HSE06 predicts that N_{O} in cubic In₂O₃ (charge +2, spin 1/2, about C1 symmetry, nucleus: O with 1 N at 1.39 Å and 2 In at 2.21 to 2.48 Å, 1.39 Å from the atom with the most spin) has a net p spin on the atom (in its PAW sphere) of 0.214 electrons.
HSE06 gives Hf on Y's site next to a vacancy of O in cubic Y2O3 [Ia-3] (charge 0, spin 1/2, on the Y site with 6 O at a mean 2.28 Å, about C1 symmetry, nucleus: O with 4 Y at 2.23 to 2.31 Å, 2.31 Å from the atom with the most spin) a net p spin on the atom (in its PAW sphere) of 0.011 electrons.
HSE06 gives K_{Al} in wurtzite AlN [P6₃mc, no. 186] (charge -1, spin 1/2, about Cs symmetry, nucleus: N with 4 Al at 1.86 to 1.90 Å, 2.73 Å from the atom with the most spin, mean of 2 alike) a net p spin on the atom (in its PAW sphere) of 0.034 electrons.
HSE06 gives Pt_{Ti} in tetragonal SrTiO₃ [I4/mcm, no. 140] (charge -1, spin 1/2, about C1 symmetry, nucleus: O with 1 Ti at 1.92 Å, 1 Pt at 2.00 Å and 4 Sr at 2.62 to 2.90 Å, 2.0 Å from the atom with the most spin) (remark: some of the distortion may be the host's own) a net p spin on the atom (in its PAW sphere) of 0.006 electrons.
HSE06 gives Hg_{Al} in sapphire (Al₂O₃) (charge +2, spin 1/2, about C1 symmetry, nucleus: O with 4 Al at 1.86 to 1.98 Å, 2.53 Å from the atom with the most spin) a net p spin on the atom (in its PAW sphere) of 0.039 electrons.
HSE06 predicts that a nearest-neighbor Ti_{Hf}–Zr_{Hf} pair in HfO₂ [Pca2₁, no. 29] (charge -2, spin 1, about C1 symmetry, nucleus: O with 3 Hf at 2.11 to 2.17 Å and 1 Ti at 2.19 Å, 2.19 Å from the atom with the most spin) (remark: the electron may be partly the host's own) has a net p spin on the atom (in its PAW sphere) of 0.002 electrons.
HSE06 predicts that Nᵢ in InGaZnO₄ [P2/m, no. 10] (Ga and Zn ordered in rows, charge 0, spin 1/2, about Cs symmetry, nucleus: N with 1 O at 1.34 Å, 1 Ga at 1.91 Å and 1 In at 2.18 Å, part of the defect and with the most spin) has a net p spin on the atom (in its PAW sphere) of 0.494 electrons.
HSE06 predicts that a nearest-neighbor F_{O}–N_{O} pair in rock-salt MgO (charge +1, spin 1/2, about C2 symmetry, nucleus: O with 6 Mg at 2.08 to 2.15 Å, 2.92 Å from the atom with the most spin, mean of 2 alike) has a net p spin on the atom (in its PAW sphere) of 0.026 electrons.
HSE06 gives a nearest-neighbor Fe_{Ga}–Beᵢ pair in wurtzite GaN [P6₃mc, no. 186] (charge +1, spin 2, about Cs symmetry, nucleus: Be with 3 N at 1.65 to 1.77 Å, 1 Fe at 2.24 Å and 4 Ga at 2.27 to 2.61 Å, part of the defect, 2.24 Å from the atom with the most spin) a net p spin on the atom (in its PAW sphere) of -0.005 electrons.
HSE06 predicts that Y on Ge's site in alpha-quartz GeO2 [P3121] (charge +2, spin 3/2, about C1 symmetry, nucleus: O with 1 Ge at 1.82 Å and 1 Y at 2.39 Å, 2.9 Å from the atom with the most spin) (remark: a lower, rearranged state exists; a state with opposed spins is lower; the ground state is unsure) has a net p spin on the atom (in its PAW sphere) of 0.732 electrons.
HSE06 predicts that a nearest-neighbor Al_{Zr}–W_{Hf} pair in ordered Hf₀.₅Zr₀.₅O₂ [Pc, no. 7] (polar orthorhombic phase, Hf and Zr in alternate (001) planes, charge -1, spin 1, about C1 symmetry, nucleus: O with 1 W at 2.03 Å, 1 Hf at 2.12 Å and 1 Zr at 2.16 Å, 2.03 Å from the atom with the most spin) has a net p spin on the atom (in its PAW sphere) of 0.019 electrons.
HSE06 predicts that a nearest-neighbor O_{N}–O_{N} pair in h-BN (at the measured lattice, charge +1, spin 1/2, about Cs symmetry, nucleus: O with 3 B at 1.45 to 1.56 Å, part of the defect, 1.56 Å from the atom with the most spin, mean of 2 alike) has a net p spin on the atom (in its PAW sphere) of 0.023 electrons.
HSE06 gives C on Si's site next to O on C's site in 3C-SiC [F-43m] (3C polytype, charge +1, spin 1/2, about C3v symmetry, nucleus: O with 3 Si at 1.84 Å, part of the defect, 2.77 Å from the atom with the most spin) a net p spin on the atom (in its PAW sphere) of 0.003 electrons.
HSE06 gives a nearest-neighbor Hf_{Si}–Liᵢ pair in low quartz (SiO₂) (charge 0, spin 1/2, about C2 symmetry, nucleus: O with 1 Si at 1.60 Å and 1 Hf at 1.94 Å, 1.94 Å from the atom with the most spin, mean of 2 alike) (remark: this charge is never the stable one) a net p spin on the atom (in its PAW sphere) of -0.001 electrons.
HSE06 gives Al on Zr's site next to N on O's site in monoclinic ZrO2 [P21/c] (charge +1, spin 1/2, on the O site with 3 Zr at a mean 2.09 Å, about C1 symmetry, nucleus: O with 3 Zr at 2.03 to 2.19 Å, 2.84 Å from the atom with the most spin) (remark: this charge is never the stable one) a net p spin on the atom (in its PAW sphere) of 0.014 electrons.
HSE06 predicts that Mn on Ti's site in rutile TiO2 [P42/mnm] (charge -2, spin 5/2, about D2h symmetry, nucleus: O with 2 Ti at 1.86 to 1.87 Å and 1 Mn at 2.07 Å, 2.07 Å from the atom with the most spin, mean of 2 alike) has a net p spin on the atom (in its PAW sphere) of -0.010 electrons.
HSE06 gives a nearest-neighbor N_{O}–N_{O} pair in A-type La₂O₃ (charge +3, spin 1/2, on the O site with 4 La at a mean 2.39 Å and the O site with 4 La at a mean 2.39 Å, about Ci symmetry, nucleus: N with 1 N at 1.18 Å and 4 La at 2.58 to 2.99 Å, part of the defect and with the most spin, mean of 2 alike) a net p spin on the atom (in its PAW sphere) of 0.253 electrons.
HSE06 gives Hg_{Si} in β-Si₃N₄ (charge -3, spin 1/2, about Cs symmetry, nucleus: N with 2 Si at 1.64 Å and 1 Hg at 2.42 Å, 2.42 Å from the atom with the most spin, mean of 2 alike) (remark: this charge is never the stable one) a net p spin on the atom (in its PAW sphere) of 0.023 electrons.
HSE06 gives a nearest-neighbor La_{Zr}–N_{O} pair in ZrSiO₄ [I4₁/amd, no. 141] (charge +1, spin 1/2, about C1 symmetry, nucleus: N with 1 O at 1.37 Å, 1 Si at 1.81 Å, 1 Zr at 2.26 Å and 1 La at 2.64 Å, part of the defect and with the most spin) (remark: a lower, rearranged state exists) a net p spin on the atom (in its PAW sphere) of 0.469 electrons.
HSE06 predicts that Fe_{Hf} in zircon-type HfSiO₄ (charge -2, spin 2, about D2d symmetry, nucleus: O with 1 Si at 1.60 Å and 1 Hf at 2.03 Å, 2.39 Å from the atom with the most spin, mean of 4 alike) has a net p spin on the atom (in its PAW sphere) of 0.017 electrons.
HSE06 predicts that a nearest-neighbor Ga_{Sn}–Nb_{Sn} pair in tetragonal rutile SnO₂ (charge +1, spin 1/2, about Cs symmetry, nucleus: O with 1 Ga at 1.96 Å and 2 Sn at 2.09 to 2.10 Å, 2.78 Å from the atom with the most spin, mean of 2 alike) has a net p spin on the atom (in its PAW sphere) of 0.023 electrons.
HSE06 gives a nearest-neighbor O_{P}–Si_{Ga} pair in zinc-blende GaP [F-43m, no. 216] (charge +1, spin 1/2, about Cs symmetry, nucleus: O with 1 Si at 1.64 Å and 1 Ga at 2.00 Å, part of the defect, 2.96 Å from the atom with the most spin) (remark: this charge is never the stable one) a net p spin on the atom (in its PAW sphere) of 0.019 electrons.